DFT results

Calculations on one Ni atom on free-standing monolayer 1H-WSe2 with O in place of one Se of the upper face (at the transition state for passing through) with r2SCAN+rVV10 yield a deformation energy of the sheet of 2.86 eV.